N2 as a molecular interstitial in an amorphous oxide with cation composition In:Zn = 1:3 (mean over sites beside voids, Fermi level at the conduction band minimum, against N2 gas) was studied in HSE (remark: a learned potential made the glass; not checked against measurements; without dispersion), where its defect formation energy E^f[X^q] for q = 0 equals 1.97 eV.